Computed values

PBEsol+U predicts that Cr(Cd) in B1 CdO (25% Cr) (remark: doubtful: the moment doesn't fit the electron count, so bands are partly filled on this k-mesh) has a M_tot per cell of 3.888 μB and a largest local spin magnetic moment μ_spin of 3.453 μB.